First-principles data

At the GGA-PBEsol level, a neutral Sb vacancy in a sheet of Sb2SeTe2 (35-atom cell) shows a thickness d from the bottommost to the topmost atom of 6.988 Å, a mean radial shift ⟨Δr⟩ of the defect's first neighbours (negative if inward) of -0.071 Å and a largest host-atom relaxation distance of 0.174 Å.

According to MACE-MPA-0 (machine-learned potential), FeCoB2 [Amm2] (remark: without LO-TO splitting) has a highest-frequency Γ mode without LO–TO splitting of 717 cm⁻¹.

At the Stillinger-Weber (force field) level, Zn₈Se₂Te₃S₃ [Pm, no. 6] shows a B_0 of 84 GPa.

At the GGA-PBEsol level, zinc metasilicate (ZnSiO₃) [R32, no. 155] shows a lattice parameter a of 4.917 Å and a length of lattice vector c of 12.77 Å.

At the MS2 level, PbCdTe₂ [P6₃mc, no. 186] shows a calculated VBM–CBM gap of 0.86 eV.

At the LDA level, P substituting for Se in a sheet of MoSe2 (12.5% P) (remark: doubtful) shows a net μ_spin per cell of 0.000 μ_B and a maximum site-projected spin moment of 0.000 μ_B.

According to SevenNet-0 (machine-learned potential), CaBaHfZrO₆ [Pm, no. 6] has an atomic volume of 14.6 Å³/atom.

At the GGA-PBE level, Mo₂WC₃ [R32, no. 155] shows a theoretical density of 10.94 g/cc, a mean nearest-neighbor separation of 2.197 Å, a lattice parameter a of 5.050 Å, a length of lattice vector c of 8.493 Å, an avg. distance from W to its 6 NNs of 2.196 Å and an avg. distance from Mo to its 6 NNs of 2.201 Å.